Calculated properties

DFT (LDA) gives tetragonal InMn2Ta (P4/mmm, tetragonal) (ferromagnetically ordered) an average DOS within approximately ±0.4 eV of the Fermi level of 0.973 states/eV per atom, a spin polarisation in the vicinity of the Fermi level of -44.38 % and a largest local spin magnetic moment μ_spin of 1.161 μB.
DFT (r2SCAN) gives Cu2FeAlO4 (P-3m1) (+2% biaxial strain in the (10-10) plane) a largest local spin magnetic moment μ_spin of 4.062 μB.
DFT-PBEsol predicts that monoclinic RhCs3F6 (C2/m, monoclinic) (uniaxially strained by +2% along [010]) has an E_strain of 0.344 meV atom⁻¹ and a uniaxial stress σ (positive in tension) of 0.396 GPa.
HISS gives trigonal NbZr2Hf3N6 (P3m1, trigonal) an average DOS within approximately ±0.4 eV of the Fermi level of 0.211 states/eV per atom.
hybrid DFT (HSE06) gives cubic Mn7LaO12 (Im-3, cubic) a calculated band-gap energy of 0.00 eV.
DFT (LDA) gives Sb2SnTeSe4 (P1) a calculated smallest direct gap of 0.971 eV.
DFT (LDA) predicts that tetragonal InAuF5 (P4/n, tetragonal) (remark: doubtful: differences from other cells or methods may come from unequal k-meshes, smearings or other settings) has an average DOS within approximately ±0.4 eV of the Fermi level of 0.304 states/eV per atom.
DFT (r2SCAN) predicts that orthorhombic CuNiRu (Imm2, orthorhombic) (uniaxially strained by +2.4% along [010]) has an average DOS within approximately ±0.2 eV of the Fermi level of 1.441 states/eV per atom, an average vF of 2.125 10⁵ m/s, an E_strain of 2.426 meV atom⁻¹ and a uniaxial stress σ (positive in tension) of 2.713 GPa.
hybrid DFT (HSE06) predicts that AlTi2C MAX phase (P63/mmc, hexagonal) (uniaxially strained by -2% along [1-100]) has a V/N of 13.5 Å³/atom.
TASK gives 3R-Lu2CCl2 (uniaxially strained by +1% along [1-100]) (remark: doubtful) a hole eff. mass (directional harmonic avg.) of 1.132 mₑ.
GW (G0W0@HSE06) gives trigonal SnZr2SSe5 (P3m1, trigonal) a calculated band-gap energy of 1.23 eV.
hybrid DFT (HSE06) predicts that cubic Cu3Cr4LuO12 (Im-3, cubic) (remark: doubtful) has a total magnetic moment per atom of 0.30 μB/atom.
DFT-PBEsol predicts that monoclinic Nb3TaAsP3 (Cm, monoclinic) ((001) in-plane biaxial strain of -1.5%) has a V/N of 15.6 Å³/atom.
DFT (LDA) predicts that tetragonal Al2RhNiRu2 (P4mm, tetragonal) (5 GPa) has an average DOS within approximately ±0.4 eV of the Fermi level of 0.873 states/eV per atom.
hybrid DFT (HSE06) gives Pb2NiF6 (P-3m1) (on the lattice of Ba2NiF6) (remark: doubtful) a hole eff. mass (directional harmonic avg.) of 4.569 mₑ.
LAK predicts that tetragonal NbTiN2 (P4/mmm, tetragonal) (+1.6% (001) biaxial strain, out-of-plane dimension fixed) has an average DOS within approximately ±0.2 eV of the Fermi level of 0.478 states/eV per atom and an average vF of 7.715 10⁵ m/s.